DFT results

SrAgO2 in C2/m, at 300 K; r2SCAN meta-GGA; frequency at which the normalised accumulated lattice thermal conductivity reaches 50%: 57 1/cm; frequency at which the normalised accumulated lattice thermal conductivity reaches 90%: 167 1/cm
Sn3O4 in Pbam, at 600 K; r2SCAN meta-GGA; frequency at which the normalised accumulated lattice thermal conductivity reaches 50%: 48 1/cm; frequency at which the normalised accumulated lattice thermal conductivity reaches 90%: 208 1/cm
hexagonal CsNiCl3 (cesium nickel chloride) in P63/mmc, hexagonal, 300 K; r2SCAN+U+rVV10; frequency at which the normalised accumulated lattice thermal conductivity reaches 50%: 64 1/cm; frequency at which the normalised accumulated lattice thermal conductivity reaches 90%: 167 1/cm
trigonal YCrSeO6 in P-31c, trigonal, 300 K; r2SCAN+U; frequency at which the normalised accumulated lattice thermal conductivity reaches 50%: 91 1/cm; frequency at which the normalised accumulated lattice thermal conductivity reaches 90%: 253 1/cm